PET-OMAD-S (machine-learned potential) gives In2Al3N4P (I-4m2, #119) a lowest ω_opt(Γ) (< 0 if imaginary) of 50.46 1/cm.
MACE-MPA-0 (machine-learned potential) gives TmInTe2 (R-3m, #166) a lowest ω_opt(Γ) (< 0 if imaginary) of 41.44 1/cm.
DFT (PBEsol) predicts that Ti2VAu (P4/mmm, #123) has a lowest ω_opt(Γ) (< 0 if imaginary) of 130.6 1/cm.
PET-OMat-S (machine-learned potential) predicts that Tm2PdPtAs2 (P-4m2, #115) has a lowest ω_opt(Γ) (< 0 if imaginary) of 66.84 1/cm.